Calculated properties

ScInTe2 in R-3m | N12 | theoretical band-gap energy: 0.00 eV
La2In in Pnma, (001) surface, 9.8 Å thick | hybrid DFT (HSE06) | theoretical band-gap energy: 0.00 eV
CaGe2P2 in C2/m | LAK | 589 nm reflectivity: 42.22 % | real part of the complex refractive index at 589 nm: 4.309 | extinction coefficient κ (λ = 589 nm): 1.284 | real part of the complex refractive index at 193 nm: 0.650 | extinction coefficient κ (λ = 193 nm): 2.538
perovskite InCrO3, (100) surface, 10.7 Å thick | HISS (remark: not the ground state) | conduction band minimum below the vacuum level: 3.87 eV
Sn3Ge13 in Cm, neutral Ge vacancy (site 6 of 13), 48-atom simulation cell | DFT-LDA | density of states within about 0.4 eV of the Fermi energy: 0.177 states/eV per atom
Zr2TiGeO8 in Cmmm, P on the O site (next to 1 Ge and 2 Zr), 1/32 substitution | hybrid DFT (HSE06) | substitution energy: 7.45 eV
Ca2Au2Mg3ZnGa2 in C2 | WC (remark: doubtful: it includes the strain energy of another functional's geometry) | formation energy referenced to the I4mm phases of CaAuZn2Ga and CaAuMg2Ga: -17.57 meV atom⁻¹
β-RbCO2, (010) surface, 5.6 Å thick | DFT (PBEsol) | E_vac − E_F: 3.58 eV
Sn3Se4 in R-3m, isolated sheet, 2 layers thick | DFT (r2SCAN) (remark: doubtful) | density of states within about 0.2 eV of the Fermi energy: 0.414 states/eV per atom
La2Ru3CoGa4 in C222, Cu on the Ru site (site 2 of 3), 1/9 substitution | DFT (r2SCAN) (remark: doubtful: the average over energy may be far from the value at the Fermi level itself, and can even change the other way) | density of states within about 0.4 eV of the Fermi energy: 0.530 states/eV per atom
Ta3Pd2 in I4/mmm, neutral Ta vacancy (next to 2 Pd and 12 Ta), 25-atom simulation cell | DFT (r2SCAN) | density of states within about 0.4 eV of the Fermi energy: 0.708 states/eV per atom
Hf2Mn3Ga in P6_3/mmc, (10-10) surface, 4.2 Å thick | HSEsol | net spin moment: 1.74 μB per atom
InGa2Te3 in C2/m | rev-vdW-DF2 | hole conductivity effective mass (directional harmonic mean): 0.257 m0
SnF3 in C2/c, O on the F site (site 1 of 3), 1/36 substitution | DFT (PBEsol) | avg. dopant–NN distance (2 neighbors): 1.979 Å | atomic volume change ΔΩ/Ω_0: -1.468 %
Sr3CaZn2 in P4/mmm | vdW-DF3-opt1 (remark: doubtful: it includes the strain energy of another functional's geometry) | E_form: -0.14 eV per atom
Ta5W3 in P4/mmm, (110) surface, 4.6 Å thick | DFT (PBEsol) (remark: doubtful) | density of states within about 0.2 eV of the Fermi energy: 1.042 states/eV per atom